DFT results

Crystal & Case & Method & Remark & Gain in potential energy (at 52.5 fs) [eV] & Gain in potential energy (at 60.7 fs) [eV] & Gain in potential energy (at 120.3 fs) [eV] & Gain in potential energy (at 182.3 fs) [eV] & Gain in potential energy (at 215.3 fs) [eV] & Gain in potential energy (at 281.3 fs) [eV] \\
\hline
surface-fluorinated monoclinic HfO$_{2}$($\bar{1}$11) (F areal density 18.3 nm⁻²) & one impact of a neutral 25 eV Br atom, perpendicular impact on a slab at 0 K, lateral offsets of 1.14 Å from F lying 1.0 Å above the uppermost host atom and 1.30 Å from Hf lying 0.5 Å below it, depth positive below that atom & r2SCAN molecular dynamics & one trajectory, not a mean & 11.48 & 10.57 & 14.50 & 12.20 & 11.29 & 9.07 \\